Simulation summary

Co in an interstitial position in monoclinic hafnium oxide in No. 14 (charge +2, spin 1/2, about Ci symmetry, nucleus: Co with 4 O at 1.87 to 1.89 Å and 2 Hf at 2.53 Å, part of the defect and with the most spin) was studied in PBEsol on HSE06 geometries, where its atomic spin population (Voronoi partitioning) equals 0.947 electrons.
the reaction ring-C5* → CCCCC* on Rh(211) (ring-C5: a ring of bare carbon atoms) was studied in harmonic transition-state theory on rev-vdW-DF2 (remark: this method missed its lab check on barriers), where its log10 k_b(300 °C) in s⁻¹, backward reaction equals -4.0.
a Si dangling bond (backed by one Ge, one O and one Si) with Sb in place of the Si near the interface of HfO2/SiO2 on Si0.75Ge0.25(001) strained to Si (depth 0.6 Å in Si0.75Ge0.25 from interface 1, upper Si0.75Ge0.25(001)/SiO2 interface) was studied in r²SCAN (remark: one site in one model; shallow levels aren't counted), where its stable charge state q for E_F anywhere in the Si0.75Ge0.25 band gap equals 0.00 e.
a neutral C atom interacting with a neutral Sb atom in vacuum (lowest electronic state found, classical scattering, repulsive part of the potential, Sb projectile on a stationary C target, lab-frame energy) was studied in scalar-relativistic r2SCAN (remark: not checked against measurements), where its nuclear stopping power per unit atomic number density at 1114 eV equals 522 eV Å², its nuclear stopping power per unit atomic number density at 3341 eV equals 886 eV Å², its nuclear stopping power per unit atomic number density at 11137 eV equals 1410 eV Å² and its nuclear stopping power per unit atomic number density at 33412 eV equals 1830 eV Å².
Within PBEsol (partly with r2SCAN force constants) + T-matrix and Boltzmann transport, substitutional Al on the Si site in 3C-silicon carbide (q = -1, defect density 1×10²⁰ cm⁻³, without phonon-carrier scattering) (remark: the same calculation in r2SCAN missed its lab check on dopants that give free carriers; the defect's scattering is probably a little low) is found to have a 300 K lattice thermal conductivity with phonon MFPs boundary-limited to 20 nm of 35.6 W/m-K, a 300 K lattice thermal conductivity with phonon MFPs boundary-limited to 100 nm of 100 W/m-K and a 300 K lattice thermal conductivity with phonon MFPs boundary-limited to 1000 nm of 230 W/m-K.
Within r2SCAN-D4/SMD//B3LYP-D4, the aqueous cleavage of the Si-F bond of SiH2(SiH3)-F (a cluster model of silicon after a halogen's etch) by water (helped by HF) (3 further explicit waters, etchant at 1 mol/L, associative path) (remark: this method missed its lab check; the change with temperature is unreliable) is found to have a log10 k (Eyring, per bond, k in s⁻¹, 80 °C, 1 M etchant) of 3.3.
the decomposition CH3OH* → CH2OH* + H* over MnP-structured RhSi (011), Si termination, axes b < a < c was studied in r2SCAN+rVV10//rev-vdW-DF2 (remark: not checked against measurements), where its reaction energy E_rxn, non-interacting separate adsorbates equals 0.30 eV.
Within HSE, a C DB (C3≡C•, central C on a top-layer Si site) near the SiO2/4H-SiC interface (polar faces, model 4) (0.9 Å into the 4H-SiC from interface 1, the Si face, (0001), of 4H-SiC against SiO2, total charge +1, reaction: C-H + H on an anion → bare C + H2) (remark: one path at one site in one model; the reactants have a lower arrangement; this method missed its lab check) is found to have an activation barrier in the forward direction of 2.03 eV and a reaction energy of 1.07 eV.
Within a mean-field microkinetic model on rev-vdW-DF2 (worse than guessing on published processes), thermal atomic layer deposition of molybdenum on Mo(110) from sequential pulses of bis(toluene)molybdenum and N2O (doses: 10 Pa for 2 s then 100 Pa for 10 s, with 5 s purges) (remark: this model missed its lab check; depends on steps whose barriers are unknown; the model has no sink for the precursor's carbon, so any that stays limits growth; saturation is unsure, as dense layers rebuild the surface; self-limited growth) is found to have a net growth per cycle (GPC) of Mo at 400 °C of 1.2 atoms/nm².
4H-SiC (P63mc) with Al on 6.25% of the Si sites (3.0×10²¹ cm⁻³) (periodic array of neutral dopants, site beside 4 C (hexagonal), at the undoped r2SCAN lattice, site symmetry 3m, no spin-orbit coupling) was studied in TASK on r2SCAN geometries (remark: the same calculation in HSE06 missed its lab check; another form is close in energy, and other methods may prefer it), where its c-axis optical effective mass of the pure host with the Fermi level rigidly shifted to give the same hole density equals 1.02 m0 and its hole optical effective mass perpendicular to c from the rigid bands of the pristine host at equal carrier density equals 1.11 m0.
monoclinic (P21/c) ZrO2 with Ba on 3.12% of the cation sites and compensating vacancies on 1.56% of the O sites (clamped to the polar phase's (111) plane at +1% biaxial strain, in its own lowest orientation, one quasi-random Zr31BaO63 cell) was studied in GGA-PBEsol (remark: not checked against measurements), where its calculated energy gap (counting any defect levels) equals 3.7 eV.
Within r2SCAN on HSE06 geometries, a defect pair of substitutional P on the Si site and substitutional N on the O site in quartz (silica) in No. 154 (charge +1, spin 1/2, about C1 symmetry, nucleus: P with 3 O at 1.53 Å and 1 N at 1.62 Å, part of the defect, 1.62 Å from the atom with the most spin) (remark: the isotropic part lacks core polarization) is found to have an isotropic ³¹P hyperfine coupling constant of -93.1 MHz and a ³¹P anisotropic hyperfine coupling constant b (A∥ = a + 2b) of 1.83 MHz.